[r²SCAN+rVV10] pseudomorphic lead on tungsten (100), 2 monolayers (remark: the slab's magnetism may be an artefact): work function = 3.63 eV, shortest distance between the first layer and substrate W atoms = 3.02 Å, net atomic charge from Bader analysis, per first-layer atom = -0.13 e, top-layer spin magnetic moment per atom (Hirshfeld, absolute value) = 0.00 μ_B
[rev-vdW-DF2] CH3CH2C adsorbed on Si-terminated IrSi(011) (axes b < a < c): total net Bader charge summed over the adsorbate atoms = -0.09 e, ΔΦ_ads at an area of 1.57 nm² per adsorbate = -0.46 eV, highest harmonic vibrational frequency of the adsorbate = 3025 1/cm
[r²SCAN+rVV10 on rev-vdW-DF2 geometries] clean Cu(111), ordered monolayer of the phosphonic acid C12H24F3O3P (R-PO(OH)2 → RPO3H* + ½ H2, R = 12,12,12-trifluorododecyl) (remark: not checked against measurements; a small difference, which magnifies errors): reaction energy per additional molecule as coverage goes from 3.04 to 3.64 nm⁻² (negative if favourable) = -3.1 eV, reaction energy per additional molecule as coverage goes from 3.64 to 4.55 nm⁻² (negative if favourable) = -2.5 eV
[ωB97M-V/C-PCM//B3LYP-D4] aqueous Si(OH)2F-H + F⁻ reaction (Si–H scission), 3 additional explicit water molecules, 1 M etchant, associative mechanism (remark: this method missed its lab check): complexation free energy at 25 °C (reactant complex minus separated reactants) = 4.1 kJ/mol, ΔG_TS1 relative to the sum of the isolated reactants (Si–F bond making, T = 25 °C) = 13.9 kJ/mol, ΔG of the first intermediate (adduct) vs. separated reactants at 25 °C = -6.5 kJ/mol, Gibbs energy of the Si–H cleavage transition state (TS2) at 25 °C measured from the reactants at infinite separation = 69.5 kJ/mol, free energy of intermediate 2, with the bond cleaved and a new group on the centre, relative to the isolated reactants at 25 °C = 52.2 kJ/mol, relative free energy of TS3 (2 H transfers, 25 °C, isolated reactants = 0) = 56.3 kJ/mol
[PBE0-D3(BJ)] gaseous Ru(OAc)3: Ru-O internuclear separation (center-ligand) = 2.062 Å, q(Ru) of the central atom, IAO = 1.25 e, central-atom Ru charge from Bader charge analysis = 1.59 e
[rev-vdW-DF2 on r²SCAN+rVV10 geometries] glassy AlN, one He atom, most stable location in one simulation box, center-to-nearest-atom distance in undisturbed glass: 2.1 Å, shortest contact: He···Al 2.53 Å (remark: not checked against measurements; a learned potential made the glass; bonds of the glass change): solution energy E_sol (gas-phase reference, negative = bound) = 0.39 eV
[optB88-vdW//rev-vdW-DF2] CH3NCH2CHN(CH2)CH3 adsorbed on the Ni/Si termination of NiSi(111) (remark: the same calculation in rev-vdW-DF2 missed its lab check): formation energy taking CH4(g), NH3(g) and H2(g) as reference states = 3.55 eV
[ωB97M-V//ωB97X-D3(BJ)] gaseous MoF4(NH2), name: amidotetrafluoromolybdenum: Mo 4d contribution to the orbital occupied by the extra electron at the optimized anion geometry = 70 %, F 2p contribution to the orbital occupied by the extra electron at the optimized anion geometry = 24 %, fraction of the relaxed anion's excess-electron orbital outside the occupied free-atom shells = 6 %, rms radius of the added electron's orbital at the anion equilibrium geometry = 1.3 Å
[scalar-relativistic r²SCAN] isolated neutral Sn–Hf atom pair, lowest electronic state found, relative to the separated-atom limit (remark: not checked against measurements; lacks spin-orbit coupling, which matters here): interatomic potential at 1.8 Å = 8.611 eV, interatomic potential at 2 Å = 2.234 eV, interatomic potential at 2.2 Å = -0.716 eV, interatomic potential at 2.4 Å = -1.846 eV
[HSE06 ΔSCF on r²SCAN+rVV10 geometries] α-cristobalite SiO2(101) surface with 4.9 single silanol groups per nm², O atom (in C6H15O3Si; bonded to C and Si; accepting an H bond from O; one of 3 alike) of the adsorbed product of the step O-H* + Si(OEt)4 → O-Si(OEt)3* + EtOH, at a coverage of 0.61/nm² (remark: not checked against measurements; the product may have lower forms): binding-energy shift ΔEb of the O 1s photoelectron line from that of O bound to C and Si in gaseous tetraethyl orthosilicate (TEOS) = 0.57 eV
[ωB97M-V without VV10//ωB97X-D3(BJ)] gaseous Hf(NMe2)4, name: tetrakis(dimethylamido)hafnium (TDMAH): electric dipole moment = 0.00 D
[LDA on rescaled PBEsol geometries] elemental tantalum (Ta) (Im-3m, #229), (750) surface plane, miscut from (110), without reconstruction (remark: not checked against measurements): surface energy = 2.8 J m⁻² [lab value: Ta (bcc, Im-3m): mean surface energy = 2.9 J/m² (value for 0 K)]
[DFT-r2SCAN] amorphous InGaZnO4 (cooled at 3 K/ps), Ga atom (bonded to 4 O; 3.72 Å from the defect) at an O vacancy (charge +2; the missing O was bonded to 3 In; nearest metals In at 2.2 Å, In at 2.3 Å, In at 2.4 Å, Zn at 2.8 Å and Ga at 3.4 Å) (remark: such values missed their lab check; a learned potential made the glass; includes a lasting rearrangement of the glass): ⁷¹Ga quadrupole coupling C_Q (eQV_zz/h) = -22.3 MHz, quadrupole asymmetry parameter η = 0.74
[r²SCAN+rVV10] β-Si3N4(0001) with 6.0 NH2 and 6.0 NH per nm², reaction N-H* + SiH3(NiPr2) → N-SiH2(NiPr2)* + H2 (first ligand exchange), 1.50 nm² cell: theoretical E_gap (thin slab, incl. surface states, before reaction) = 3.70 eV, theoretical HOMO–LUMO gap of the thin slab at the TS (including surface states) = 4.03 eV, theoretical thin-slab band gap including surface states after the reaction and removal of any gaseous product = 3.78 eV
[r²SCAN+rVV10//rev-vdW-DF2] CH3CCH adsorbed on W(110) (remark: the same calculation in rev-vdW-DF2 missed its lab check): E_ads (negative if bound) = -4.91 eV, ΔE_form (ref. CH4(g) and H2(g)) = 0.40 eV
[DFT-r2SCAN] P-doped (10-12)[1-210] symmetric tilt GB in hcp Ru, areal solute density 1/0.69 nm⁻² (remark: only its sign was checked against measurements): Rice-Wang change in work of separation per solute atom, solute at its most stable site on either fracture surface (negative if embrittling) = -1.73 eV, change in work of separation per area, solute in the most favourable surface site on either side of the fracture = -0.40 J m⁻²
[rev-vdW-DF2] the reaction SiHF* → SiH* + F* on Si-terminated C49-TiSi2(021) (axes a < c < b) (remark: not checked against measurements): reaction energy for separately adsorbed reactants and products = -0.27 eV
[DFT-HSE06] O-vacancy defect near the interface of an amorphous HfO2 film on amorphous InGaZn4O7, a-HfO2 side, 0.2 Å from interface 1, local coordination 2 Hf + 1 Zn (remark: one site in one model): net magnetic moment (spin only) in charge state +1 = 1 μ_B, shortest distance between neighbouring atoms across the vacancy, Hf-Zn, charge state +1 = 3.46 Å, maximum on-site spin moment from Hirshfeld partitioning, on Zn, charge state +1 = 0.29 μ_B
[HSE06 on r²SCAN+rVV10 geometries] a free-standing (001) film of 3 cation layers cut from polar orthorhombic (Pca21) Hf0.5Zr0.5O2, polar axis c, Hf and Zr in alternate planes, with 2 H2O taken up on each face and 1 × (H⁺ taken off on the positive face and H⁺ added on the negative face) per 26 Å² cell (remark: this method missed its lab check; sensitive to the arrangement of H; the k-mesh can miss a band edge): IP (bulk VBM, P⁺ surface) = 6.90 eV, bulk-referenced ionization potential of the negatively polarized surface = 6.39 eV
[r²SCAN on r²SCAN+rVV10 geometries] hydroxylated α-Al2O3(0001), with 15.3 bridging OH per nm², Ge atom (bonded to 4 F, and to O of the surface) of intact adsorbed GeF4, coverage 0.73 per nm² (remark: less sure, as electrons probably drifted into a level that the hole pulls down): Ge Bader charge (core-hole state, incl. hole charge) = 3.01 e, increase in the adsorbate's Bader electron population with the core hole (an overestimate of the charge transfer) = 0.28
[ωB97M-V//ωB97X-D3(BJ)] rearranged GaHF2⁺ → GaHF + F⁺ (gas phase) (remark: not checked against measurements): dissociation energy at 0 K = 12.76 eV
[harmonic transition-state theory on RPBE//rev-vdW-DF2] breakdown of surface-bound CH3OH to adsorbed CH3 and OH fragments on (010)-oriented ScSi (Sc/Si surface termination, unit cell edges c < a < b) (remark: the program warned about an electronic state): decadic logarithm of the forward rate coefficient in s⁻¹ at 200 °C = 3.5, decadic logarithm of the forward rate coefficient in s⁻¹ at 300 °C = 5.1, decadic logarithm of the forward rate coefficient in s⁻¹ at 400 °C = 6.2, common logarithm of the rate constant of the back reaction in s⁻¹ per site, at 300 °C and unit coverages = -11.6
[PBE0-D3(BJ)//ωB97X-D3(BJ)] gaseous InMe2(NSi2H6), name: (disilylamido)dimethylindium (remark: not checked against measurements): first vertical ionization energy = 8.75 eV, adiabatic IE = 8.04 eV, adiabatic electron affinity (AEA) = 0.85 eV, anion VDE = 1.78 eV
[r²SCAN+rVV10] clean Co(0001), surface Co atom (bonded to 9 Co, and to O and C of the adsorbate; level with the adsorbate-free surface's top heavy atom; one of 2 alike) beside reacted Mo(CO)6 (split into C5MoO5 (on Co) and CO (on Co)), at a coverage of 1.19/nm² (remark: other products may be lower): shortest Co-Co bond distance = 2.42 Å, maximum Co–Co bond length = 2.53 Å, substrate–adsorbate bond distance d(Co–O) = 2.13 Å, substrate–adsorbate bond distance d(Co–C) = 2.30 Å
[r²SCAN with HSE06 band edges + a hydrogenic model with r²SCAN's band mass] B3 aluminum monophosphide, Na(i) defect (remark: a lower state may be missing): charge-state transition level (+1/0) referenced to the VBM = 2.23 eV, charge-state transition level (+1/0) under the CBM = 0.05 eV
[LAK + Boltzmann transport with a constant mean free path] half-Heusler MgPdSb (F-43m, #216), r2SCAN-relaxed structure (remark: the same calculation in r2SCAN missed its lab check): Hall carrier concentration nH at 295 K (from the magnitude of the mean RH) = 2.57 ×10²² cm⁻³, carrier Hall mobility normalised to a mean free path of 1 nm at 295 K = 2.13 cm² V⁻¹ s⁻¹
[rev-vdW-DF2] oxygen adatom on the aluminum-terminated RuAl(100) surface: minimum bond length from adsorbed-species oxygen to surface aluminum = 1.78 Å
[transition-state theory on optB88-vdW//r²SCAN+rVV10] amorphous RuO2 film on Ru(0001) bearing 3.8 OH/nm² (model of the native oxide on Ru), aniline adsorbed, 1.57 nm² slab cell, gas phase at 10 Pa (remark: not checked against measurements; its electronic state is in doubt; one patch of a glass that a learned potential made): log10 of the fractional coverage of physisorbed or chemisorbed intact molecules in equilibrium with the gas at 250 °C, not counting reactions = 0.0
[ωB97M-V//ωB97X-D3(BJ)] gaseous WOI⁻, anion of: iodooxotungsten (remark: a ground state's spin is unsure): lowest-energy spin multiplicity = 3
[DFT-HSE06] Al-doped, O-deficient tetragonal HfO2 (P42/nmc) with Al on 18.8% of cation sites and compensating vacancies on 4.69% of O sites, cell and ions relaxed to zero stress, single Hf26Al6O61 SQS cell (remark: not checked against measurements; the tetragonal cell is distorted, and is tetragonal only on average): average high-frequency dielectric constant ε∞ = 4.11
[harmonic transition-state theory on RPBE//rev-vdW-DF2] C2H2* → 2 CH* on B-precovered Ir(111) (23.3 B/nm²), 1.03 nm² surface supercell (remark: the saddle has no imaginary mode on a rigid slab; the surface itself rearranges; the layer rearranges into a higher form than its reference, and a lower one may exist; the search may have missed a lower arrangement of the layer): common logarithm of the reaction probability per molecule striking the surface from the gas at 300 °C = 0.0
[DFT-HSE06] zinc-blende aluminium arsenide, F(As) defect, charge state 0, optimized geometry with off-center F, similar to an interstitial-vacancy complex: length of each of the 2 shortest F–Al contacts, counting neighbors of F and of its unrelaxed position = 1.88 Å, F–Al stretching force constant for the 2 nearest Al atoms among the neighbors of F and of its initial site = 3.1 eV/Å², F–Al distance (3rd to 4th nearest Al among the neighbors of F and of its initial site) = 3.19 Å, k_stretch(F–Al) for the 3rd–4th closest Al to F among those adjacent to it or to its initial site = 0.2 eV/Å²